When a nanosheet of monoclinic Hf2Se10Ti2V (space group #12) (layer number N = 1) is calculated with r2SCAN+D3(BJ), the enthalpy of formation is -1.19 eV per atom.